Computed values

NiCoFe14 [Cmmm, orthorhombic] (-1% biaxial strain in the (001) plane) was studied in PBEsol, where its longest Co–X distance (X = first-shell neighbor) equals 2.409 angstrom and its strain perpendicular to the (001) plane equals 0.679 %.